diamond cubic Si, substitutional palladium dopant (Pd_Si), charge -1, spin 1/2, about C1 symmetry, nucleus: Pd with 4 Si at 2.31 to 2.36 Å, part of the defect and with the most spin
functional: DD-PBE0 on HSE06 geometries
remark: not the lowest state that a search found; the ground state is unsure
spin density integrated over the atom's Voronoi cell: 0.203 electrons